First-principles data

HCO adsorbed on the Rh(211) surface precovered with 5.6 × 10^14 Cl atoms/cm², 1.07 nm² surface supercell | rev-vdW-DF2 (remark: this method missed its lab check on clean surfaces) | reaction energy to form it from the gases CH4, H2O and H2 1.61 eV | adsorption energy difference from the bare surface (positive if weaker) 0.60 eV